DFT results

β-quartz germanium dioxide by r²SCAN -> E_f -1.7 eV atom⁻¹ [observed: GeO2 (quartz type, P3121): formation enthalpy -131.7 kcal/mol]
CaH₄CdO₄ (No. 10) by PBE+D3(BJ) -> E_f -1.5 eV atom⁻¹
intermetallic TiTa₃Mo₄ (No. 35) by GGA-PBEsol -> E_f -0.1 eV atom⁻¹
Mo₂AsP (No. 26) by GGA-PBE -> E_f -0.4 eV atom⁻¹
intermetallic MgAu₂PbSn₂ (No. 160) by PET-MAD-S 1.6 (machine-learned potential) -> E_f -0.3 eV atom⁻¹
BiSbTe3 (Cm) by PBE+D3(BJ) -> E_f -0.2 eV atom⁻¹
BiNbTe4 (Imma) by GGA-PBEsol -> E_f -0.2 eV atom⁻¹
BaSrZrTiO₆ (No. 25) by revPBE (remark: doubtful: it includes the strain energy of another functional's geometry) -> E_f -3.0 eV atom⁻¹
HfSi₂N₄ (No. 11) by GGA-PBEsol -> E_f -1.2 eV atom⁻¹
gallium scandium indium oxide (Ga₂ScInO₆) (No. 146) by r²SCAN -> E_f -2.4 eV atom⁻¹
indium gallium antimonide (In₂GaSb₃) (No. 156) by AM05 (remark: doubtful: it includes the strain energy of another functional's geometry) -> E_f -0.1 eV atom⁻¹
Mg₆AsP₂Br₃ (No. 155) by TPSS -> E_f -0.8 eV atom⁻¹